Calculated properties

Crystal & Space group & System & Functional & Remark & Result \\
\hline
polar orthorhombic (Pca21) ZrO2 with Na on 6.25% of the cation sites and compensating vacancies on 4.69% of the O sites & - & stress-free, one quasi-random Zr30Na2O61 cell & LDA & not checked against measurements & mean high-frequency relative permittivity 5.26 \\
(001) face of silicon (2×1 structure, rest of the surface covered with H) & - & band of the rock of SiH3 bonded to Si (2 modes per cell) at the reacting site after the step Si2H6(g) → SiH3* + SiH3* (at the two atoms of one dimer (bare Si and bare C)), 2.4 nm² per periodic cell & r2SCAN+rVV10 & the product may have lower forms & harmonic wavenumber of the lowest mode in the band 506 1/cm; highest harmonic frequency in the band 515 1/cm \\
SiO2-on-silicon system with (001) substrate orientation & - & added B atom (bonded to 3 Si at 2.00 to 2.02 Å; 1.0 Å into the Si from the interface) at a Si dangling bond (backed by three Si, a model of the Pb1 centre) with B in place of the Si (charge -1; spin moment 1 μB; 1.0 Å into the Si from the interface) in a stack & HSE06 ΔSCF & atoms' shifts narrowly missed their lab check; one small model of the interface; the mean of any spin-split line & B 1s peak position in binding energy (zero at the Si VBM, one-point experimental calibration) 186.66 eV \\
initially clean GaAs(110) with 4.4 adsorbed HBr molecules per nm² & - & removal of one surface atom as AsBr3(g), 1.35 nm² slab cell & HSE06//r2SCAN+rVV10 & not checked against measurements; an upper bound & E_removal (easiest site found, any ligands from the surface) 5.29 eV \\
alpha-quartz SiO2 & P3221 & B_i, total spin moment of 0 μB in the +1 charge state and 1 μB in the 0 charge state, with a metastable structure in the 0 charge state & HSE06 & one charge is never the lowest (negative U); such values missed their lab check & relaxation energy in charge state +1, from the equilibrium geometry of charge state 0 1.76 eV; Huang–Rhys S of the final charge state +1 after a vertical transition at the geometry of charge state 0 67; effective harmonic phonon energy of the q = +1 potential energy curve in the +1/0 configuration coordinate diagram 22 meV; effective harmonic phonon energy of the q = 0 potential energy curve in the +1/0 configuration coordinate diagram 22 meV; 0 K emission peak width (FWHM) for capture of a VBM hole by the 0 charge state 0.62 eV \\
a-Ga-Zn-O (cation ratio Ga:Zn = 1:2) & - & O atom (neighbours Ga at 1.84 Å (which has 4 O), Ga at 1.84 Å (4 O), Zn at 1.96 Å (4 O)), pristine structure from quench run 1, 1 eV line broadening, absolute energy scale set by the measured peak of ZnO & r2SCAN with half a core hole & not checked against measurements; a learned potential made the glass & O K-edge peak absorption cross section (single peak) 1.38 Mb \\
a-SnO2 & - & one H2O molecule, lowest-energy site in one cell, centered 2.3 Å from the nearest atom of the pristine glass, shortest contact H–O 1.38 Å & rev-vdW-DF2 on r2SCAN+rVV10 geometries & not checked against measurements; a learned potential made the glass; for the intact gas, which may also react with the glass & ΔE_sol (free gas → dissolved state, negative if exothermic) -0.88 eV \\
VN & P-6m2 & Ni_N & r2SCAN & not checked against measurements & heat of solution of nickel (references: bulk Ni, N2) 7.86 eV \\
Zn2SnO4 (P4122) doped to 3.1×10²¹ cm⁻³ with W on the Sn sublattice (25% of sites) & - & neutral dopants in a periodic supercell, undoped r2SCAN lattice parameters, without SOC & HSE06 on r2SCAN geometries & not checked against measurements & ratio of doped to pristine conduction band velocity where EF would lie with one electron per dopant, corrected for the array's zone folding 0.93; unfolded conduction-band spectral weight at the Fermi level expected for one electron per dopant 79 %; W character of the CB (at EF for 1 e⁻ per dopant) 9.0 %; pre-doping CB weight on the replaced atom at EF for 1 e⁻ per dopant 6.1 % \\
amorphous In-Ga-Zn oxide (In:Ga:Zn = 2:1:3) & - & In atom (bonded to 6 O; 3.33 Å from the defect) at interstitial H (charge -1; as H on metal; nearest metals In at 1.8 Å, Ga at 1.9 Å, Zn at 2.5 Å, Zn at 3.2 Å and In at 3.3 Å) & HSE06 on r2SCAN geometries & such values missed their lab check, which had only other elements; a learned potential made the glass; usually not the lowest form at this charge; includes a lasting rearrangement of the glass & indium-115 quadrupolar coupling C_Q -202 MHz \\
NbSi2 & P6222 & Re_i & r2SCAN & - & Re Bader charge -2.30 e; local magnetic moment on Re 0 μ_B; relaxation volume 24.2 Å3; closest Re-Si contact 2.25 angstrom; closest Re-Nb contact 2.62 angstrom \\
HCO adsorbed on a (211) iridium surface already carrying 1.6 acetylacetonate groups per square nanometer & - & 1.82 nm² cell, acac: acetylacetonate & rev-vdW-DF2 & the layer has a lower arrangement that the search missed; the search may have missed a lower arrangement of the layer & shortest C–Ir bond length between adsorbate and surface 1.94 angstrom; shortest O–Ir bond length between adsorbate and surface 2.12 angstrom; d(C–H) in the adsorbate 1.11 angstrom; d(C–O) in the adsorbate 1.28 angstrom \\
Al(111) (clean surface) & - & F atom (bonded to Al of the surface; one of 2 alike) of reacted MoF6 (split into F4Mo (on Al) and 2 × F (on Al)), coverage = 0.91/nm2 & RPBE ΔSCF on r2SCAN+rVV10 geometries & not checked against measurements; other products may be lower & F 1s binding energy shift relative to F bonded to Mo in gas-phase MoF6 (work function of the adsorbate-free surface added) -5.26 eV \\
gaseous Ta(NEt)F3 & - & name: (ethylimido)trifluorotantalum & G0W0@ωB97X-D3(BJ)//ωB97X-D3(BJ) & not checked against measurements & vertical ionization energy from occupied level 13 (counted from the HOMO, degenerate levels as one) 23.1 eV; vertical ionization energy from occupied level 14 (counted from the HOMO, degenerate levels as one) 26.6 eV; vertical ionization energy from occupied level 15 (counted from the HOMO, degenerate levels as one) 36.1 eV \\
m-HfO2 & - & Ti_Hf-Mg_Hf complex, charge -1, spin 1/2, about C1 symmetry, nucleus: Mg with 6 O at 2.09 to 2.28 Å, part of the defect, 2.16 Å from the atom with the most spin & HSE06 & this charge is never the stable one; the isotropic part lacks core polarization & smallest-magnitude principal value of the ²⁵Mg hyperfine tensor 1.68 MHz; magnesium-25 hyperfine interaction along the principal axis of second-strongest coupling 2.45 MHz; magnesium-25 hyperfine interaction along the principal axis of strongest coupling 2.46 MHz \\
RhSi & Pnma & one P atom captured by the Si monovacancy, P coordinated by 6 Rh and 2 Si, vacancy formation energy included, P referenced to P2 gas and removed Si to elemental Si & PBEsol on rescaled r2SCAN geometries & not checked against measurements & solution energy without ZPE correction -0.89 eV; solution energy including r2SCAN zero-point energy -0.86 eV \\